Within ωB97X-D3(BJ), gaseous Ru(EtCp)Me⁻ (doublet, anion of: (ethylcyclopentadienyl)(methyl)ruthenium) (remark: a ground state's spin is unsure) is found to have a zero-point energy correction of 4.739 eV.

Within transition-state theory on optB88-vdW//r2SCAN+rVV10, the reaction O-H* + Ir(acac)3 → O-Ir(acac)2* + Hacac (Ir(acac)3 = tris(acetylacetonato)iridium) at a full inhibitor layer of (dimethylamino)trimethylsilane (bound by SiMe3(NMe2) + H* → SiC3H9* + C2H7N; 2.8 per nm²), less one molecule per cell, on amorphous SiO2 surface with an OH density of 4.1 nm⁻² (1.45 nm² cell, gas at 10 Pa) (remark: not checked against measurements; from a constrained structure, not a true saddle; one patch of a glass that a learned potential made; the slab has a lower form; the top may be a constrained point on the way into the layer; with estimated vibrations) is found to have an Arrhenius activation energy of the surface reaction starting from the adsorbed state at 250 °C of 1.99 eV, a log10(k/s⁻¹) from the adsorbed state at 250 °C of -8.6, a log k_b (base 10, backward reaction, s⁻¹) at 250 °C of 5.0 and a decadic logarithm of the reaction probability per incident molecule at 250 °C of -17.6.

Pd_Si in ordered Ge0.25Si0.75 (space group P-4m2) (an ordered alloy, on the 1c site with 4 Si neighbours at a mean 2.36 Å) was studied in DD-RSH-CAM (remark: this method missed its lab check on levels), where its ZPL energy for hole capture by the -1 charge state equals 0.67 eV, its reorganization energy for hole capture by the q = -1 defect equals 0.13 eV, its average phonon energy for hole capture in charge state -1 equals 31 meV, its HR factor S, lower limit (h⁺ capture, charge state -1) equals 4.3, its crossing-point barrier for nonradiative multiphonon hole capture by the center in charge state -1 equals 0.54 eV and its emission peak energy for radiative hole capture in charge state -1 equals 0.54 eV.

An O atom (neighbours Ga at 1.88 Å (which has 4 O), Ga at 1.92 Å (4 O), Ga at 1.96 Å (4 O); 1.71 Å from the defect) at an O vacancy (charge +1; the missing O was bonded to 3 Ga; nearest metals Ga at 1.8 Å, Ga at 1.8 Å, Ga at 2.1 Å, Ga at 3.6 Å and Ga at 3.7 Å) in amorphous In-Ga oxide (In:Ga = 1:5) was studied in LAK on r2SCAN geometries (remark: a learned potential made the glass; this form is never the stable one in HSE06), where its s-orbital spin population in the atom's PAW sphere equals 0.010 electrons and its p-projected spin density integrated over the atomic PAW sphere equals 0.047 electrons.

Ti(NH2) adsorbed on TiN(100) exposing both N and Ti atoms was studied in rev-vdW-DF2, where its Bader net charge Q_ads equals 0.24 e, its work-function difference between the surface with and without the adsorbate, one adsorbate per 1.07 nm² equals -0.12 eV and its highest harmonic wavenumber of the adsorbate equals 3415 1/cm.

An H atom (neighbours Zn at 1.55 Å (which has 2 O); nearest O at 2.74 and 2.77 Å) at an O vacancy holding one H (charge 0; as H on metal; the missing O was bonded to 1 In, 1 Ga and 1 Zn; nearest metals Zn at 2.1 Å, Ga at 2.2 Å, In at 2.3 Å, Zn at 2.8 Å and In at 3.0 Å) in a-InGaZnO4 (low density, 5.24 g/cc) was studied in HSE06 on r2SCAN geometries (remark: not checked against measurements; a learned potential made the glass; this form is never the stable one in HSE06), where its isotropic ¹H HFCC equals 54.6 MHz, its smallest-magnitude eigenvalue of the ¹H hyperfine matrix equals 52.4 MHz, its second-strongest principal hyperfine coupling to the hydrogen-1 nucleus equals 52.9 MHz and its A_max(¹H) (hyperfine principal value of largest magnitude) equals 58.6 MHz.

the gas-phase complex formed between Si(OCH3)3(CH2CH2CH3) and cyclic OSiH2OSiH2 before they react to yield Si(OCH3)2(CH2CH2CH3)(OSiH2OSiH2OCH3) (singlet; second reactant: a molecular model of a siloxane ring of two Si; surface modeled: silica) was studied in ωB97M-V//ωB97X-D3(BJ) (remark: not checked against measurements), where its enthalpy relative to the separated reactants at 298 K equals -36.1 kJ mol⁻¹.

Within DFT-HSE06, Cu_Hf in m-HfO2 (charge +1, spin 1, about C1 symmetry, nucleus: O with 3 Hf at 2.03 to 2.17 Å, 2.82 Å from the atom with the most spin) (remark: a lower, rearranged state exists; the ground state is unsure) is found to have a ¹⁷O A-tensor eigenvalue of smallest magnitude of 0.28 MHz, a ¹⁷O A-tensor eigenvalue of intermediate magnitude of -0.41 MHz, a principal component of A(¹⁷O) with the largest absolute value of -7.56 MHz and a core-polarisation term of the isotropic ¹⁷O HFCC of 2.03 MHz.

Interstitial Al in diamond cubic Si (space group Fd-3m) (in its lowest form at each charge) was studied in DFT-r2SCAN, where its relaxation volume at charge +1, Fermi level at the top of the valence band equals 11.9 Å³, its defect relaxation volume in charge state +1 at E_F = E_CBM equals 9.1 Å³, its change in formation energy per unit tensile biaxial strain in the (001) plane for charge state +1 with the Fermi level at the valence band maximum equals -91 meV/% and its strain sensitivity of the charged-state formation energy at the VBM, q = +1, uniaxial tensile stress along [110], signed per unit tensile strain equals -43 meV/%.

Within HSE06 on r2SCAN geometries, an O atom (bonded to 1 In and 3 Zn at 1.89 to 2.15 Å) in amorphous mixed oxide of indium, gallium and zinc in the atomic proportions 3:1:2 (defect-free, quenched sample 1) (remark: such values missed their lab check; a learned potential made the glass) is found to have a ¹⁷O C_Q of 0.48 MHz.

S on O's site next to interstitial H in wurtzite ZnO (space group P63mc) (charge +1, Cs symmetry, local vibrational mode: the 4th highest of 4 found about its light atoms, mostly of atoms other than the defect's H, in a phonon gap) was studied in DFT-r2SCAN (remark: further local modes may be missing), where its normalized kinetic energy distribution (KED) weight in the mode for a neighboring O atom 0.98 Å away from the defect's H equals 0.63, its mode KE fraction on one nearby S equals 0.10, its mode KE fraction on one nearby Zn equals 0.07 and its kinetic energy distribution (KED) fraction for the H atom in the defect equals 0.03.

One CH4 molecule in amorphous organosilicate dielectric (SiCOH) averaging 0.33 methyl groups per silicon atom (simulated as Si30C10O55H30) (at one cell's lowest site, centred 3.07 Å from the nearest atom of the undisturbed glass, closest contact H to H 2.87 Å, at rest) was studied in r2SCAN+rVV10 (remark: the glass is a bond-switching model), where its highest harmonic vibrational wavenumber of the guest in the rigid glass equals 3130 1/cm, its 2nd highest harmonic eigenfrequency of the guest with the glass immobilised equals 3120 1/cm, its harmonic vibrational frequency of the guest's 3rd highest mode with the glass atoms frozen equals 3120 1/cm, its 4th highest harmonic eigenfrequency of the guest with the glass immobilised equals 3000 1/cm, its 5th highest harmonic eigenfrequency of the guest with the glass immobilised equals 1540 1/cm and its 6th highest harmonic eigenfrequency of the guest with the glass immobilised equals 1540 1/cm.